Compound	Case	Theory	Remark	Shortest Ta–N bond length [Å]	Longest Ta–N bond length [Å]	d(Ta–N_ads) [Å]
distorted cubic TaN(100) without adsorbates	surface Ta atom (bonded to 5 N, and to N of the adsorbate; 0.7 Å below the adsorbate-free surface's top heavy atom) beside intact adsorbed trisilylamine, at a coverage of 0.65/nm²	r2SCAN+rVV10	the thin slab distorts; the surface is metastable, as it has a lower form; at best metastable, as a reacted form is lower; a bond of the surface opens	2.19	2.39	2.31